| crystal | symmetry | case | functional | remark | result |
|---|---|---|---|---|---|
| Ga/V co-substituted Pca2₁ HfO2 (Ga on 9.38% of cation sites, V on 9.38% of cation sites) | - | no applied stress, one SQS realization with cell contents Hf26Ga3V3O64 | r2SCAN+rVV10 | - | effective number of nearest neighbors of O 3.0; mean O bond length 2.053 Å |
| Sn adatom on Au(111) | - | - | transition-state theory on r2SCAN+rVV10 | this method missed its lab check on barriers; the prefactor is assumed, and may be tenfold off | surface exchange rate per path for the adatom at 25 °C 1.4 s⁻¹; surface exchange rate per path for the adatom at 100 °C 370 s⁻¹; surface exchange rate per path for the adatom at 250 °C 220000 s⁻¹; surface exchange rate per path for the adatom at 400 °C 7.6e+06 s⁻¹ |
| wurtzite gallium nitride | P6_3mc | vacancy–Mn defect pair (V_{N}–Mn_{Ga}), charge 0, spin 5/2, about Cs symmetry, nucleus: N with 4 Ga at 1.94 to 1.97 Å, 3.16 Å from the atom with the most spin | PBEsol on HSE06 geometries | - | isotropic hyperfine parameter A_iso of ¹⁴N 2.28 MHz; nitrogen-14 anisotropic hyperfine parameter (A∥ − a)/2 0.38 MHz; ¹⁴N quadrupole coupling constant e²qQ/h 0.65 MHz; Voronoi spin population of the atom 0.034 electrons |
| β-Si3N4(0001) with 6.0 NH2 and 6.0 NH per nm² | - | band of the symmetric B-H stretch of BH2 bonded to B and N (2 modes per cell) at the reacting site after the step N-H* + B2H6 → N-B2H5* + H2, 1.5 nm² cell | r2SCAN+rVV10 | such values missed their lab check in r2SCAN+rVV10; the product may have lower forms | intensity-weighted harmonic frequency ΣI_iω_i/ΣI_i 2510 cm⁻¹; 0→1 transition wavenumber (Morse oscillator estimate) 2410 cm⁻¹; harmonic freq. (deuterated, H → D) 1813 cm⁻¹ |
| Rh(cod)Cp adsorbed on Rh(211) precovered with 11.2 H per nm² | - | 1.78 nm² cell, cod: 1,5-cyclooctadiene | optB88-vdW//rev-vdW-DF2 | the same calculation in rev-vdW-DF2 missed its lab check on clean surfaces | formation energy (against Rh(cod)Cp(g)) -2.43 eV; adsorption energy difference from the bare surface (positive if weaker) 0.64 eV |
| amorphous GaZnO_x (Ga/Zn = 2/1) | - | O atom (bonded to 2 Ga and 2 Zn; 2.73 Å from the defect) at an O vacancy (charge +2; the missing O was bonded to 3 Ga; nearest metals Ga at 2.7 Å, Ga at 2.7 Å, Ga at 3.3 Å, Zn at 3.3 Å and Ga at 3.3 Å) | r2SCAN | not checked against measurements; a learned potential made the glass; without the cell's charged background, about 0.2 eV higher per unit of positive charge; with the core hole its sign may differ | initial-state O 1s core-level binding energy shift relative to the O average in the defect-free film 0.27 eV; initial-state contribution to the O 1s binding energy shift, referenced to the same atom with no defect present 0.41 eV |
| the gas-phase protolysis In(CH3)2(OH) + H2O → In(CH3)(OH)2 + CH4 | - | - | transition-state theory with Eckart tunneling on ωB97M-V//ωB97X-D3(BJ) | this method missed its lab check on rates | log10(k_∞/k_coll) at 100 °C -12.4; log10(k_∞/k_coll) at 200 °C -10.9; log10(k_∞/k_coll) at 300 °C -9.8; log10(k_∞/k_coll) at 400 °C -8.9 |
| a-In–Ga–Zn–O with cation ratio In:Ga:Zn = 4:1:1 | - | O atom (bonded to 3 In and 1 Zn; 2.53 Å from the defect) at an O vacancy (charge +2; the missing O was bonded to 4 In; nearest metals In at 2.2 Å, In at 2.5 Å, In at 2.5 Å, In at 2.6 Å and In at 3.1 Å) | r2SCAN | not checked against measurements; a learned potential made the glass; without the cell's charged background, about 0.2 eV higher per unit of positive charge; with the core hole its sign may differ | initial-state O 1s core-level binding energy shift relative to the O average in the defect-free film 0.92 eV; initial-state contribution to the O 1s binding energy shift, referenced to the same atom with no defect present 0.55 eV |
| CH3NH/Ni2Al3(10-11) (Al-terminated) | - | - | rev-vdW-DF2 | - | shortest N-Al distance (adsorbate N, surface Al) 2.02 Å; C-H bond length of the adsorbed species 1.10 Å; C-N bond length of the adsorbed species 1.48 Å; N-H bond length of the adsorbed species 1.03 Å |
| adsorbate-free Co(0001) | - | reaction WF6 → WF5* + F* (dissociative adsorption), 0.84 nm² simulation cell | r2SCAN+rVV10 | this method missed its lab check on barriers; a higher saddle may lie on the way; the saddle covers only a later part of the step; the saddle covers only part of the step | ΔE‡_rev 0.22 eV |
| the gas-phase ligand exchange Ga(C2H5)(CH3)2 + Zn(C2H5)2 → Ga(C2H5)2(CH3) + Zn(C2H5)(CH3) | - | - | ωB97X-D3(BJ) | - | entropy of reaction at 298 K and 1 bar -4.7 J/(mol K); vibrational zero-point term in Δ_rH -0.2 kJ mol⁻¹ |
| amorphous InZnO_x (In/Zn = 1/1) | - | Zn atom (bonded to 4 O; 3.07 Å from the defect) at an O vacancy holding one H (charge +1; as H on metal; the missing O was bonded to 1 In and 3 Zn; nearest metals Zn at 2.0 Å, In at 2.2 Å, Zn at 2.3 Å, In at 3.0 Å and Zn at 3.1 Å) | LAK on r2SCAN geometries | such values missed their lab check; a learned potential made the glass; includes a lasting rearrangement of the glass | C_Q (e²qQ/h) of ⁶⁷Zn -20.8 MHz |
| amorphous In-Ga-Zn oxide (In:Ga:Zn = 10:1:1) | - | O atom (bonded to 3 Ga and 1 Zn; to 2 Ga and 1 Zn without the defect; 2.70 Å from the defect) at interstitial H (charge -1; as a hydroxyl; nearest metals Zn at 2.5 Å, In at 2.6 Å, In at 2.8 Å, In at 2.9 Å and In at 3.3 Å) | LAK on r2SCAN geometries | such values missed their lab check; a learned potential made the glass; it may ionize in a larger cell; metals trap two of the electrons, and in HSE06 such forms are almost never as stable as charge +1 | ¹⁷O quadrupole coupling constant (C_Q) -3.52 MHz |
| amorphous In-Ga oxide (In:Ga = 2:1) | - | O atom (bonded to 2 In and 1 Ga; 2.91 Å from the defect) at an O vacancy (charge 0; the missing O was bonded to 1 In and 2 Ga; nearest metals In at 1.8 Å, Ga at 1.8 Å, Ga at 2.7 Å, Ga at 3.0 Å and In at 3.6 Å) | r2SCAN | not checked against measurements; a learned potential made the glass; the structure isn't a minimum in HSE06; it may ionize in a larger cell; with the core hole its sign may differ | initial-state O 1s core-level binding energy shift relative to the O average in the defect-free film -0.06 eV; initial-state contribution to the O 1s binding energy shift, referenced to the same atom with no defect present 0.42 eV |
| hexagonal lanthana | P-3m1 | vacancy–Sr defect pair (V_{O}–Sr_{La}), charge 0, spin 1/2, on the O site with 6 La at a mean 2.73 Å, about Cs symmetry, nucleus: Sr with 6 O at 2.38 to 2.87 Å, part of the defect, 5.65 Å from the atom with the most spin | DD-PBE0 on HSE06 geometries | - | ⁸⁷Sr quadrupolar coupling constant C_Q 52.1 MHz; Voronoi spin population of the atom 0.109 electrons |
| zinc blende gallium arsenide | F-43m | vacancy–Zn defect pair (V_{As}–Zn_{Ga}), charge +1, spin 1/2, about Cs symmetry, nucleus: Ga with 3 As at 2.45 to 2.46 Å, with the most spin | DD-PBE0 on HSE06 geometries | this charge is never the stable one; the isotropic part lacks core polarization | isotropic hyperfine parameter a(⁶⁹Ga) 701 MHz; Ga-69 dipolar hyperfine constant A_dip (A∥ = A_iso + 2A_dip) 64.7 MHz |